Simulation summary

formula, space group, functional, volume [Å³ per atom]
MoNi3As3, C2/m, r2SCAN+rVV10, 13.9
Sr4CaSi2, P63/mmc, r2SCAN meta-GGA, 38.9
AlV3N4, P63/mmc, r2SCAN meta-GGA, 8.4
Cu3VO3, P-3, r2SCAN+U, 10.7
Ni2SnO5, P-3m1, r2SCAN+U+rVV10, 11.0
EuPtTiTe5, Pm, r2SCAN meta-GGA, 30.2
Ni6FeO7, P63/mmc, r2SCAN+U, 9.3
CuIrO2, P-1, r2SCAN meta-GGA, 10.9